DFT results

| formula | system | method | remark | flat-lying to heaped or upright conversion energy [eV] |
|---|---|---|---|---|
| 5-atom Pd cluster on β-Si₃N₄(101̄0) with 4.5 NH₂ and 4.5 NH per nm² | without surface reaction | GGA-PBEsol | the same calculation in r2SCAN+rVV10 missed its lab check; the flat form isn't level | -0.84 |
| Ti_3 cluster on the clean m-HfO₂(1̄11) surface | without surface reaction | rev-vdW-DF2 | the same calculation in r2SCAN+rVV10 missed its lab check | 1.60 |
| Mg cluster of 2 atoms on the Si(111) surface, each top Si site bearing a single CH₃ | without surface reaction | r²SCAN+rVV10 | this method missed its lab check | 0.12 |
| 4-atom Co cluster on the bare RuAl(110) surface | without surface reaction | GGA-PBEsol | the same calculation in r2SCAN+rVV10 missed its lab check; a larger cell may hold a lower, longer shape | 1.19 |
| a 3-atom Pt cluster on monolayer MoSe2 | unreacted with the surface | GGA-PBEsol | the same calculation in r2SCAN+rVV10 missed its lab check | -0.86 |
| Re_n cluster (n = 2) adsorbed on a 1T-phase PtSe₂ monolayer | without surface reaction | GGA-PBEsol | the same calculation in r2SCAN+rVV10 missed its lab check; rests on an intact structure that is metastable against reacting with the surface | -0.12 |